Calculated properties

| Crystal | Method | Distance between the newly bonded Zr and H atoms in the first product [Å] | First-product Mayer bond order for the newly created Zr–H bond | Hirshfeld charge of Zr in the first product [e] | Al-Cl distance (new bond, second product) [Å] | MBO(Al–Cl) for the new bond in the second product | Hirshfeld charge on Al in the second product [e] |
|---|---|---|---|---|---|---|---|
| the gas-phase ligand exchange ZrH3Cl + AlH3 → ZrH4 + AlH2Cl | ωB97X-D3(BJ) | 1.85 | 0.96 | 0.73 | 2.10 | 1.18 | 0.52 |